{"formula": "gaseous AsF4", "case": "name: arsenic tetrafluoride", "xc": "ωB97M-V without VV10//ωB97X-D3(BJ)", "remark": "not checked against measurements", "orientationally averaged static electronic polarizability [Å³]": 4.98}
{"formula": "gaseous RhCp(cod)", "case": "name: (1,5-cyclooctadiene)(cyclopentadienyl)rhodium", "xc": "ωB97M-V without VV10//ωB97X-D3(BJ)", "remark": "not checked against measurements", "orientationally averaged static electronic polarizability [Å³]": 25.8}
{"formula": "gaseous Sb(SiH3)3", "case": "name: tris(silyl)antimony", "xc": "ωB97M-V without VV10//ωB97X-D3(BJ)", "remark": "not checked against measurements", "orientationally averaged static electronic polarizability [Å³]": 20.2}
{"formula": "gaseous TaCl5", "case": "name: tantalum pentachloride", "xc": "ωB97M-V without VV10//ωB97X-D3(BJ)", "remark": "not checked against measurements", "orientationally averaged static electronic polarizability [Å³]": 17.2}